Calculated properties

ωB97M-V/SMD//B3LYP-D4 gives the aqueous cleavage of the Si-N bond of Si(OSiH3)2(NH2)-NHSiH3 (a cluster model of silicon oxynitride) by HF2⁻ (3 further explicit waters, etchant at 1 mol/L, associative path) (remark: this method missed its lab check; probably overstates the barrier, as another protonated group would leave first; ωB97M-V's Si-N barriers are far below those from measured etch rates) an overall free-energy barrier ΔG‡ (25 °C, largest climb from the reactants or any earlier minimum) of 43.9 kJ/mol and a log10 of the reaction rate per bond in 1/s from the Eyring equation at 25 °C with 1 M etchant of 5.1.
r2SCAN-D4/SMD//B3LYP-D4 gives the aqueous Si–H cleavage reaction between HF and Si(OSiH$_3$)$_2$(SiH$_3$)-H (a molecular model of the native oxide layer on Si) (3 additional explicit water molecules, 1 M etchant, associative mechanism) (remark: this method missed its lab check) an overall free-energy barrier ΔG‡ (25 °C, largest climb from the reactants or any earlier minimum) of 55.4 kJ/mol and a log10 of the reaction rate per bond in 1/s from the Eyring equation at 25 °C with 1 M etchant of 3.1.
LC-ωPBE-D3(BJ)/SMD//B3LYP-D4 predicts that the aqueous cleavage of the Ge-H bond of GeH(GeH3)2-H (a cluster model of germanium) by F⁻ with NH4⁺ (reactants plus 3 explicit H2O, preformed etchant complex conc. 1 M, direct non-adduct route) (remark: this method missed its lab check; ωB97M-V's barriers for Ge and SiGe are far above those from measured etch rates) has an overall free-energy barrier ΔG‡ (25 °C, largest climb from the reactants or any earlier minimum) of 152.0 kJ/mol and a log10(k$_{Eyring}$/s⁻¹) per bond at 25 °C with 1 mol/L pre-associated etchant of -13.8.
r2SCAN-D4/SMD//B3LYP-D4 predicts that the aqueous cleavage of the Si-O bond of SiF-O at a corner of the cage Si4O6, whose other corners bear H (a cluster model of SiO2) by HF2⁻ (with 3 extra explicit solvent waters and 1 molar etchant, a second alternative (associative) to the lowest-lying pathway found) (remark: this method missed its lab check) has an overall free-energy barrier ΔG‡ (25 °C, largest climb from the reactants or any earlier minimum) of 30.2 kJ/mol.
ωB97M-V/SMD//B3LYP-D4 predicts that aqueous Si-O scission with H$_3$PO$_4$ as the etching species (Si(OSiH$_3$)$_2$F-OSiH$_3$ cluster for SiO$_2$) (3 additional explicit H₂O, etchant at 1 mol L⁻¹, alternative pathway (associative) rather than the lowest found) (remark: this method missed its lab check) has an overall free-energy barrier ΔG‡ (25 °C, largest climb from the reactants or any earlier minimum) of 68.3 kJ/mol.
PBE0-D3(BJ)/SMD//B3LYP-D4 gives the aqueous cleavage of the Si-H bond of Si(OSiH3)3-H (a cluster model of silicon's native oxide) by acid hydrolysis with H3O⁺ (3 additional explicit water molecules, 1 M etchant, associative mechanism) (remark: this method missed its lab check; probably too high, as the hydronium must stay beside the bond) an overall free-energy barrier ΔG‡ (25 °C, largest climb from the reactants or any earlier minimum) of 132.0 kJ/mol and a log10 of the reaction rate per bond in 1/s from the Eyring equation at 25 °C with 1 M etchant of -10.3.
PBE0-D3(BJ)/SMD//B3LYP-D4 gives the aqueous cleavage of the Al-O bond of [Al(H2O)5-OH2]³⁺ by water (pure water, 3 explicit water molecules added, exchange of coordinated water with solvent) (remark: this method missed its lab check; continuum solvation is poor at so high a charge; ωB97M-V's barriers on metals are below measured ones) an overall free-energy barrier ΔG‡ (25 °C, largest climb from the reactants or any earlier minimum) of 53.8 kJ/mol and a per-bond log10 TST rate (rate in s⁻¹) in water alone at T = 25 °C of 3.4.
LC-ωPBE-D3(BJ)/SMD//B3LYP-D4 predicts that the aqueous cleavage of the Ge-O bond of Ge(OH)3-OGe(OH)3 (a cluster model of GeO2) by HF2⁻ (3 further explicit waters, etchant at 1 mol/L, associative path) (remark: this method missed its lab check) has an overall free-energy barrier ΔG‡ (25 °C, largest climb from the reactants or any earlier minimum) of 27.3 kJ/mol and a log10 of the reaction rate per bond in 1/s from the Eyring equation at 25 °C with 1 M etchant of 8.0.
ωB97M-V/C-PCM//B3LYP-D4 gives the aqueous cleavage of the Ga-O bond of Ga(OH)F(H2O)-OGa(OH)2(H2O) (a cluster model of Ga2O3) by acid hydrolysis with H3O⁺ (3 further explicit waters, etchant at 1 mol/L, hydrolysis) (remark: this method missed its lab check; the metal has fewer neighbors than in many solids, so may react far more easily than its film; the metal may hold too few waters; ωB97M-V's barriers on metals are below measured ones; forms with a further bridge, which can be much lower, were left out) an overall free-energy barrier ΔG‡ (25 °C, largest climb from the reactants or any earlier minimum) of 40.7 kJ/mol and a log10 of the reaction rate per bond in 1/s from the Eyring equation at 25 °C with 1 M etchant of 5.7.
r2SCAN-D4/SMD//B3LYP-D4 gives the aqueous cleavage of the In-As bond of In(OH)2(H2O)-AsH2 (a cluster model of InAs) by HCl (3 further explicit waters, etchant at 1 mol/L, its parts already together, a path on which the metal first binds the new group) (remark: this method missed its lab check; the metal has fewer neighbors than in many solids, so may react far more easily than its film; the metal may hold too few waters; ωB97M-V's barriers on metals are below measured ones) an overall free-energy barrier ΔG‡ (25 °C, largest climb from the reactants or any earlier minimum) of 89.6 kJ/mol and a log10(k$_{Eyring}$/s⁻¹) per bond at 25 °C with 1 mol/L pre-associated etchant of -2.9.
ωB97M-V/C-PCM//B3LYP-D4 predicts that the aqueous SiCl$_3$-Cl + H2O reaction (Si–Cl cleavage assisted by HF) (3 additional explicit water molecules, 1 M etchant, associative mechanism) (remark: this method missed its lab check) has an overall free-energy barrier ΔG‡ (25 °C, largest climb from the reactants or any earlier minimum) of 63.4 kJ/mol and a log10 of the reaction rate per bond in 1/s from the Eyring equation at 25 °C with 1 M etchant of 1.7.
ωB97M-V/SMD//B3LYP-D4 predicts that the Si(NHSiH$_3$)$_2$F-NHSiH$_3$ + H2O reaction in aqueous solution (H$_2$PO$_4$⁻-assisted Si–N cleavage, silicon nitride cluster model) (3 additional explicit water molecules, 1 M etchant, associative mechanism) (remark: this method missed its lab check; ωB97M-V's Si-N barriers are far below those from measured etch rates) has an overall free-energy barrier ΔG‡ (25 °C, largest climb from the reactants or any earlier minimum) of 47.2 kJ/mol, a log10 of the reaction rate per bond in 1/s from the Eyring equation at 25 °C with 1 M etchant of 4.5 and a log k$_2$ (Eyring, per bond, k$_2$ in M⁻¹ s⁻¹, 25 °C, infinite dilution) of 4.5.
PBE0-D3(BJ)/SMD//B3LYP-D4 predicts that the reaction in water in which peracetic acid oxidizes the Si–Si bond of SiH$_2$(OH)–SiH$_3$ (a molecular model of silicon) (3 more waters included explicitly, 1 mol dm⁻³ etchant, oxidation proceeds stepwise) (remark: this method missed its lab check) has an overall free-energy barrier ΔG‡ (25 °C, largest climb from the reactants or any earlier minimum) of 74.0 kJ/mol and a log10 of the reaction rate per bond in 1/s from the Eyring equation at 25 °C with 1 M etchant of -0.2.
r2SCAN-D4/SMD//B3LYP-D4 gives the Al-O bond-breaking step in wet etching of Al$_2$O$_3$ (modeled by the Al(OH)$_2$(H$_2$O)-OAl(OH)$_2$(H$_2$O) cluster) by liquid water (3 extra explicit H2O, pure water, hydrolysis reaction) (remark: this method missed its lab check; the metal has fewer neighbors than in many solids, so may react far more easily than its film; the metal may hold too few waters; ωB97M-V's barriers on metals are below measured ones; forms with a further bridge, which can be much lower, were left out) an overall free-energy barrier ΔG‡ (25 °C, largest climb from the reactants or any earlier minimum) of 32.6 kJ/mol and a per-bond log10 TST rate (rate in s⁻¹) in water alone at T = 25 °C of 7.1.
LC-ωPBE-D3(BJ)/SMD//B3LYP-D4 predicts that the Si-Si bond-breaking attack of OH⁻(aq) on the SiH(SiH$_3$)$_2$-SiH$_3$ cluster model of silicon (3 additional explicit water molecules, 1 M etchant, associative mechanism) (remark: this method missed its lab check) has an overall free-energy barrier ΔG‡ (25 °C, largest climb from the reactants or any earlier minimum) of 84.9 kJ/mol and a log10 of the reaction rate per bond in 1/s from the Eyring equation at 25 °C with 1 M etchant of -2.1.
LC-ωPBE-D3(BJ)/SMD//B3LYP-D4 predicts that the Sc-O bond-breaking step in wet etching of Sc$_2$O$_3$ (modeled by the Sc(OH)F(H$_2$O)-OSc(OH)$_2$(H$_2$O) cluster) by liquid water (3 extra explicit H2O, pure water, hydrolysis reaction) (remark: this method missed its lab check; the metal has fewer neighbors than in many solids, so may react far more easily than its film; the metal may hold too few waters; ωB97M-V's barriers on metals are below measured ones; forms with a further bridge, which can be much lower, were left out) has an overall free-energy barrier ΔG‡ (25 °C, largest climb from the reactants or any earlier minimum) of 42.6 kJ/mol and a per-bond log10 TST rate (rate in s⁻¹) in water alone at T = 25 °C of 5.3.